| Formula | Symmetry | Method | Result |
|---|---|---|---|
| In₂ZrS₃ | P2₁/m, no. 11 | r2SCAN+rVV10 | field gradient Vzz (Zr) 0.52 ×10²¹ V/m²; field gradient's asymmetry (Zr) 0.80; quadrupole coupling size (Zr) 2.21 MHz; highest NQR line (Zr) 0.604 MHz |
| La₂Pt₄CuSn₃ | P4̄m2, no. 115 | r²SCAN | field gradient Vzz (La) -3.16 ×10²¹ V/m²; field gradient's asymmetry (La) 0.33; quadrupole coupling size (La) 15.7 MHz; highest NQR line (La) 3.34 MHz; field gradient Vzz (Cu) 2.63 ×10²¹ V/m²; field gradient's asymmetry (Cu) 0.00 |
| Sr₃Rh₂Cu | R3̄c, no. 167 | r²SCAN | field gradient Vzz (Cu) -3.22 ×10²¹ V/m²; field gradient's asymmetry (Cu) 0.00; quadrupole coupling size (Cu) 17.1 MHz; highest NQR line (Cu) 8.56 MHz |
| Sc₅Ru | C2/m, no. 12 | r²SCAN | field gradient Vzz (Ru) 5.69 ×10²¹ V/m²; field gradient's asymmetry (Ru) 0.72; quadrupole coupling size (Ru) 63.2 MHz; highest NQR line (Ru) 17.5 MHz |
| Pt₆SnTe₂ | I4mm, no. 107 | r²SCAN | field gradient Vzz (Sn) -1.37 ×10²¹ V/m²; field gradient's asymmetry (Sn) 0.00 |
| K2NiF4-type barium orthoplumbate | - | r²SCAN | field gradient Vzz (Ba) -7.79 ×10²¹ V/m²; field gradient's asymmetry (Ba) 0.00; quadrupole coupling size (Ba) 44.5 MHz; highest NQR line (Ba) 22.2 MHz; field gradient Vzz (Pb) -15.9 ×10²¹ V/m²; field gradient's asymmetry (Pb) 0.00 |
| Hf2ZrZn | P4mm | r²SCAN | field gradient Vzz (Zr) -0.89 ×10²¹ V/m²; field gradient's asymmetry (Zr) 0.00; quadrupole coupling size (Zr) 3.80 MHz; highest NQR line (Zr) 1.14 MHz; field gradient Vzz (Zn) -1.83 ×10²¹ V/m²; field gradient's asymmetry (Zn) 0.00 |
| U₆Fe₁₆Si₇C | Fm3̄m, no. 225 | r²SCAN | field gradient Vzz (C) 0.00 ×10²¹ V/m² |